First-principles data

Task: estimate the r2SCAN+rVV10 result for a bilayer of GaSe-type Ga2SSe (S-Ga-Ga-Se from the bottom) on PtSe2 in AbC AccA stacking (sites lettered from the bottom, anions in capitals, strained to a common lattice) (remark: not checked against measurements).
Answer: interlayer separation measured between the facing planes of atoms 3.144 angstrom, out-of-plane potential difference (top minus bottom, in vacuum) 360.0 mV, interlayer shear mode of rigid layers 14.6 cm⁻¹, ω_LBM (rigid layers) 24.8 cm⁻¹ and bottom-to-top interlayer electron transfer Δn -4.20 ×10¹² cm⁻²

Task: estimate the DD-PBE0 on r2SCAN geometries result for interstitial Rh in amorphous Ta2O5 (charge 0, mean over cells) (remark: not checked against measurements; a learned potential made the glass).
Answer: activation barrier for moving 10 Å from the ground-state site 1.18 eV

Q: What does RPBE on rescaled r2SCAN geometries give for the F-O pair (both atoms off-center substitutionals on Ni sites) in AlNi (Pm-3m) (CsCl type structure, 108-site supercell) (remark: not checked against measurements; may include binding to the vacancies beside the guests; the two sharing one site, which wasn't tried, may be lower; the interaction reaches far, so further shells and periodic images may matter; only an order of magnitude, with no vibrational entropy)?
A: The common logarithm of the equilibrium pair formation constant at 100 °C (pairs over the product of unbound solutes, each normalised per host atom, at infinite dilution) is 13.1 and the common logarithm of the equilibrium pair formation constant at 400 °C (pairs over the product of unbound solutes, each normalised per host atom, at infinite dilution) is 7.3.

Task: estimate the r2SCAN+rVV10 result for a parallel bilayer of CdI2-type PbBr2 in AbC AbC stacking (sites lettered from the bottom, anions in capitals).
Answer: interlayer separation measured between the facing planes of atoms 2.987 angstrom, interlayer shear mode of rigid layers 12.9 cm⁻¹ and ω_LBM (rigid layers) 21.9 cm⁻¹

Task: estimate the HSE result for Mg on Ga's site with added H near the interface of pseudomorphic Al0.25Ga0.75N on GaN(0001) (4.0 Å into the Al0.25Ga0.75N from interface 1, the Ga face, (0001), of GaN against Al0.25Ga0.75N) (remark: one site in one model).
Answer: net spin magnetic moment in charge state 0 0.00 Bohr magnetons

Task: estimate the one-shot HSE06 on r2SCAN+rVV10 orbitals and geometries result for a Pca2_1 HfO2 (101) slab in vacuum (4 cation layers) (polar axis c, 1×2 cell, with 1 × (O²⁻ added on the positive face and O²⁻ taken off on the negative face) per 73 Å² cell) (remark: not checked against measurements; the bare film is only metastable; it may have no barrier to the lower form; only metastable).
Answer: energy change relative to the bare film per pair of surface charges added (negative = favorable) -0.615 eV and ionization energy shift with respect to the bare film (referenced to the bulk band edge, average of both faces) 0.54 eV

Task: estimate the r2SCAN with half a core hole result for an O atom (neighbours Ga at 1.83 Å (which has 4 O), Ga at 1.90 Å (4 O), Zn at 1.98 Å (4 O); 3.75 Å from the defect) at an O vacancy (charge 0; the missing O was bonded to 2 Ga and 2 Zn; nearest metals Ga at 1.2 Å, Ga at 1.6 Å, Zn at 2.4 Å, Zn at 2.4 Å and Zn at 3.4 Å) in amorphous Ga-Zn oxide (Ga:Zn = 1:1) (remark: such values missed their lab check; a learned potential made the glass).
Answer: ΔE_onset (O K-edge XAS, relative to the same atom without the defect) -0.39 eV and centre-of-gravity shift of the O K-edge absorption spectrum with respect to the same atom in the defect-free cell 0.56 eV

Q: What does LDA give for polar orthorhombic (Pca21) HfO2 with Ca on 6.25% of the cation sites and compensating vacancies on 3.12% of the O sites ((111) film at 0% biaxial strain, one quasi-random Hf30Ca2O62 cell, lowest unconstrained path found for polarization reversal in 32 formula units) (remark: not checked against measurements)?
A: The polarization reversal barrier is 27.7 meV per formula unit.

Task: estimate the r²SCAN result for Br migration by the interstitial mechanism in WC (P-6m2) (at rest Br takes a site of C and pushes that atom out, at the highest saddle for diffusion in three dimensions, Br next to 3 C and 4 W).
Answer: ħω_min of the three Br normal modes (frozen host) 28 meV, second-lowest of the three local vibrational mode energies of Br (host atoms fixed) 48 meV and highest Br vibrational frequency ħω in the rigid-lattice approximation 52 meV

Q: What does LAK on r2SCAN geometries give for an O atom (bonded to 2 In and 2 Zn; 3.19 Å from the defect) at interstitial H (charge -1; as H on metal; nearest metals In at 1.9 Å, In at 2.0 Å, Zn at 2.8 Å, In at 2.9 Å and Zn at 3.1 Å) in a-InZnO (In:Zn = 1:2) (remark: such values missed their lab check; a learned potential made the glass; usually not the lowest form at this charge)?
A: The ¹⁷O quadrupole coupling constant (C_Q) is 4.55 MHz.

Q: What does rev-vdW-DF2 give for the band of the antisymmetric deformation of CH3 bonded to C (4 modes per cell) at the reacting site after the step O-H* + Ru(EtCp)(dmpd) → O-Ru(dmpd)* + EtCpH (dmpd = 2,4-dimethylpentadienyl) on α-cristobalite SiO2(101) with 4.9 single silanols per nm² (1.6 nm² cell) (remark: not checked against measurements; the product may have lower forms)?
A: The integrated IR absorption intensity per cell, polarised along the surface normal is 9.0 km/mol.

Q: What does r2SCAN+rVV10 give for the reaction Al-N + NH3 → Al-NH2 + H-N of one molecule with one Al-N bond in amorphous Al3O3N (at the bond with the lowest transition state found) (remark: barely checked against measurements; a learned potential made the glass; probably about 0.2 eV too low, to judge by coupled cluster on molecules; the search is unsure in glasses with a metal; the molecule may have easier ways to react; includes the molecule's move from another atom, where it may react more easily)?
A: The activation energy Ea from the lowest-energy pre-reaction state at the bond is 0.05 eV.